compound & case & method & remark & min E_seg vs. substitutional solute in bulk W (E_seg < 0: segregation favored) [eV] \\
\hline
P at the Σ7 (321)[-111] symmetric tilt grain boundary in bcc W & 1 solute atom per 0.94 nm² & GGA-PBEsol & the same calculation in r2SCAN missed its lab check & -2.24 \\